* one Cd atom on an ideal, vacancy-free InSe ML membrane (freestanding), at its adsorption site: r²SCAN+rVV10 Bader charge of Cd 0.09 e, Hirshfeld moment of Cd 0.00 μB, net spin moment 0 μB, shortest Cd-Se distance 3.48 Å
* extra Cd atom in fluorosilicate glass (SiOF) with 7% F, in the +2 charge state, mean over the most stable site of each cell: r²SCAN (remark: the glass is a bond-switching model) Bader charge of Cd 1.48 e, net spin moment 0 μB
* Rh (space group #225), Cd_Rh at the (111) intrinsic stacking fault: r²SCAN Bader charge of Cd (on the site nearest the fault plane) 0.46 e, distance from Cd to its nearest atom (on the site nearest the fault plane) 2.735 Å, Bader charge of Cd (far from the fault) 0.46 e, distance from Cd to its nearest atom (far from the fault) 2.733 Å, relaxation volume (far from the fault) 4.8 Å³
* extra Cd atom in organosilicate glass (SiCOH), CH2 bridge fraction 25%, charge q = 0, average of all cells: r²SCAN (remark: the glass is a bond-switching model; a saddle is unconfirmed) Bader charge of Cd (at the transition state of migration) 0.12 e, net spin moment (at the transition state of migration) 0 μB, distance from Cd to its nearest atom (at the transition state of migration) 2.53 Å, strain energy of the glass (at the transition state of migration) 0.49 eV
* one Cd atom on free-standing pristine graphene, where it lands: r²SCAN+rVV10 Bader charge of Cd 0.03 e, Hirshfeld moment of Cd 0.00 μB, net spin moment 0 μB, shortest Cd-C distance 3.62 Å
* AlSb (space group #216), Cd_Al at the (111) intrinsic stacking fault, defect charge of -1: r²SCAN (VASP) Bader charge of Cd (on the site nearest the fault plane) 0.3 e, shortest Cd-Sb distance (on the site nearest the fault plane) 2.782 Å, displacement of Cd off its site (on the site nearest the fault plane) 0.01 Å, Bader charge of Cd (far from the fault) 0.3 e, shortest Cd-Sb distance (far from the fault) 2.773 Å, displacement of Cd off its site (far from the fault) 0.01 Å
* single Cd atom on S-deficient freestanding monolayer 1H-WS2, one S atom removed from the top surface, in its adsorbed configuration, reached from the upper face: r²SCAN+rVV10 Bader charge of Cd 0.31 e, Hirshfeld moment of Cd 0.67 μB, net spin moment 2 μB, shortest Cd-W distance 3.06 Å
* Cu (space group #225), Cd_Cu at the (111) CTB: r²SCAN Bader charge of Cd (on the site nearest the fault plane) 0.19 e, distance from Cd to its nearest atom (on the site nearest the fault plane) 2.599 Å, Bader charge of Cd (far from the fault) 0.19 e, distance from Cd to its nearest atom (far from the fault) 2.598 Å, relaxation volume (far from the fault) 8.5 Å³
* InSb (space group F-43m), Cd on In's site at the intrinsic stacking fault on (111), charge -1: r²SCAN (VASP) Bader charge of Cd (on the site nearest the fault plane) 0.3 e, shortest Cd-Sb distance (on the site nearest the fault plane) 2.814 Å, displacement of Cd off its site (on the site nearest the fault plane) 0.01 Å, Bader charge of Cd (far from the fault) 0.3 e, shortest Cd-Sb distance (far from the fault) 2.808 Å, displacement of Cd off its site (far from the fault) 0.01 Å
* Ru (space group #194), Cd replacing Ru at the peak of the γ-surface path for a 1/3[1-100] displacement on (0001): r²SCAN Bader charge of Cd (on the site nearest the fault plane) 0.25 e, distance from Cd to its nearest atom (on the site nearest the fault plane) 2.693 Å, Bader charge of Cd (far from the fault) 0.26 e, distance from Cd to its nearest atom (far from the fault) 2.722 Å, relaxation volume (far from the fault) 4.8 Å³
* single Cd atom on S-deficient freestanding monolayer 1H-TaS2, one S atom removed from the top surface, as adsorbed, bottom-side approach: rev-vdW-DF2 Bader charge of Cd 0.29 e, Hirshfeld moment of Cd 0.00 μB, net spin moment 0 μB, shortest Cd-Ta distance 3.04 Å
* GaN (space group #186), cadmium at a substitutional gallium site at the extrinsic stacking fault on the (0001) plane, defect charge of -1: r²SCAN Bader charge of Cd (on the site nearest the fault plane) 0.99 e, distance from Cd to its nearest atom (on the site nearest the fault plane) 2.172 Å, Bader charge of Cd (far from the fault) 1.01 e, distance from Cd to its nearest atom (far from the fault) 2.18 Å
* one cadmium atom on a suspended hexagonal BN single layer with one nitrogen monovacancy, as adsorbed, bottom-side approach: r²SCAN+rVV10 Bader charge of Cd 0.04 e, Hirshfeld moment of Cd 0.41 μB, net spin moment 1 μB, shortest Cd-B distance 2.51 Å
* InP (space group #216), substitutional Cd on the In sublattice at an anti-phase boundary on (110), after in-plane rigid-body translation from the ideal configuration, in the -1 charge state: r²SCAN Bader charge of Cd (on the site nearest the fault plane) 0.42 e, distance from Cd to its nearest atom (on the site nearest the fault plane) 2.543 Å, Bader charge of Cd (far from the fault) 0.64 e, distance from Cd to its nearest atom (far from the fault) 2.558 Å